{"compound": "SiBr2N(CH3)2 on the Si-terminated (10-12) surface of NbSi2", "method": "optB88-vdW//rev-vdW-DF2", "remark": "the same calculation in rev-vdW-DF2 missed its lab check; some starts fell apart, so it may be short-lived", "ΔE_form against gas-phase CH4, NH3, SiH4, HBr and H2 [eV]": -1.95}
{"compound": "hexagonal carborundum", "space_group": "P63mc", "system": "I3 (T2) fault on the (0001) plane, repeated every 50 Å", "method": "TASK on r2SCAN geometries", "remark": "not checked against measurements; a shift away from the gap comes only from the repetition", "theoretical narrowing of the energy gap Eg [eV]": 0.000, "VBM shift relative to the perfect crystal [eV]": 0.044, "ΔEc relative to the perfect crystal (positive = higher in energy) [eV]": 0.044}
{"compound": "fluorite CoSi2(110) roughened by a half-monolayer strip of its own atoms between two straight steps", "system": "steps about 15.9 Å apart, 120 Å² surface cell", "method": "r2SCAN + Boltzmann transport", "remark": "this method missed its lab check on pure metals; the bare face reconstructs in this cell", "diffusivity of surface scattering, 1 - p (0 if perfectly specular)": 0.456, "Δρ·d per surface, thick-film limit, averaged over current directions [μΩ cm nm]": 7.90, "thick-film resistivity increase times thickness per surface for current along [1-10], parallel to the steps [μΩ cm nm]": 3.01, "thickness times the resistivity added by one surface of a thick film, for current crossing the steps along [001] [μΩ cm nm]": 12.97}
{"compound": "Sn segregant at the coincidence interface between Mo(110) and β-Si3N4(0001)", "system": "one solute atom per 1.05 nm², matched at 15:2 surface cells, rotated by 19.5°, Si3N4 strained by 3.6% and 1.5%", "method": "r2SCAN", "remark": "this method missed its lab check; an idealized interface, with no sites tried inside the Si3N4; the fracture surfaces are metastable", "Rice-Wang change in work of separation per solute atom, solute on the Mo fracture surface (negative if embrittling) [eV]": -1.33, "areal change in interface separation energy caused by the solute, solute left on the Mo surface [J/m²]": -0.20}
{"compound": "Ta(NH)Cl adsorbed on N-terminated ε-TaN(10-11)", "method": "rev-vdW-DF2", "Bader net charge Q_ads [e]": -0.33, "ΔΦ_ads at an area of 1.12 nm² per adsorbate [eV]": 0.30, "highest adsorbate normal-mode frequency (harmonic approximation) [1/cm]": 3330}
{"compound": "amorphous InGaZnO4 (cooled at 3 K/ps)", "system": "Ga atom (bonded to 4 O; 3.34 Å from the defect) at an O vacancy (charge +2; the missing O was bonded to 2 In, 1 Ga and 1 Zn; nearest metals In at 2.0 Å, Zn at 2.1 Å, Ga at 2.3 Å, In at 2.8 Å and In at 2.8 Å)", "method": "HSE06 on r2SCAN geometries", "remark": "such values missed their lab check; a learned potential made the glass; includes a lasting rearrangement of the glass", "gallium-71 quadrupolar coupling C_Q [MHz]": 25.1}
{"compound": "α-cristobalite SiO2(101) with 4.9 single silanols per nm²", "system": "band of the Hf-O stretch of OH bonded to Hf (one mode per cell) at the reacting site before the step Hf-O-H* + SiH3(NiPr2) → Hf-O-SiH3* + HNiPr2 (earlier: HfCl4 binds at O-H and loses Cl as HCl, then H2O replaces the grafted group's Cl with OH, releasing HCl (three times)), 1.6 nm² cell", "method": "rev-vdW-DF2", "remark": "such values missed their lab check in r2SCAN+rVV10; less sure, as it couples to atoms that were held", "band position (harmonic approximation) [1/cm]": 685}
{"compound": "the gas-phase reaction Al(iPr-amd)3 → Al(iPr-amd)2 + iPr-amd", "system": "iPr-amd: N,N'-diisopropylacetamidinato", "method": "ωB97M(2)//PBE0-D3(BJ)", "remark": "not checked against measurements", "bond dissociation enthalpy (BDE) at 298 K [kJ/mol]": 485.2}